cubic ordered In0.75Ga0.25 in Pm-3m, lattice parameters set to Mg3Ga values by PET-OMAD-S (machine-learned potential) => lowest optical phonon at the zone centre (negative if imaginary) 69.28 cm⁻¹
rhombohedral Sb in R-3m, -3% biaxial strain in the (10-10) plane by GGA-PBEsol => lowest optical phonon at the zone centre (negative if imaginary) 38.76 cm⁻¹